Calculated properties

chalcostibite CuSbS2 [Pnma, #62], (100) slab, 6.0 Å thick film; DFT (PBE) (remark: doubtful: it includes the strain energy of another functional's geometry); surface energy γ: 0.39 J/m^2
Al4PBi2Sb [I-42m]; DFT (PBEsol); hole conductivity effective mass (directional harmonic mean): 0.115 m0